r2SCANh run on Ge₃Hf₄O₁₆Rb₄ (No. 160) finished: heat of formation = -2.72 eV/atom
DFT-HSE06 run on BaZnOSe (Cmcm) finished: heat of formation = -1.88 eV/atom
DFT-r2SCAN run on B₅C₅Na₄ (No. 8) finished: heat of formation = -0.10 eV/atom
DFT-r2SCAN run on MgZn2-type Ru₂Tm, spin-restricted finished: heat of formation = -0.40 eV/atom